Calculated properties

germanium monovacancy near the interface of HfO2 with the (001) face of germanium, in Ge, 3.2 Å from interface 1 (upper Ge(001) face in contact with HfO2), site coordinated by 4 Ge by HSE06 (remark: one site in one model; shallow levels aren't counted; includes a wider rearrangement of the stack) -> stable charge with the Fermi level at the VBM of Ge 2 e, stable charge with the Fermi level at the CBM of Ge 1 e
O dangling bond (backed by one Ge) near the interface of GeO2 on Ge(110), 1.6 Å from interface 1 on the amorphous GeO2 side by HISS (remark: one site in one model; shallow levels aren't counted; the defect moves or rebonds away from this site; a nearby site is lower; a lower state of another sort isn't counted; its rebonding leaves an atom further out short of a bond) -> stable charge with the Fermi level at the VBM of Ge 0.00 e, stable charge with the Fermi level at the CBM of Ge -1 e
V_Ge close to the interface between pseudomorphic Ge and Si(001), 0.7 Å into the Ge from interface 1, at a site bonded to 2 Ge + 2 Si by TASK (remark: one site in one model; shallow levels aren't counted) -> stable charge with the Fermi level at the VBM of Ge -1 e, stable charge with the Fermi level at the CBM of Ge -2 e
interstitial H near the Al2O3/Ge(001) interface, 2.2 Å into the amorphous Al2O3 from interface 2, the lower (001) face of Ge against Al2O3, bonded to 1 O at charge +1, bonded to 1 O at charge -1 by HSE06 (remark: one site in one model; shallow levels aren't counted; the H stays a proton, with its electrons on the stack's own atoms) -> stable charge with the Fermi level at the VBM of Ge 1 e, stable charge with the Fermi level at the CBM of Ge -1 e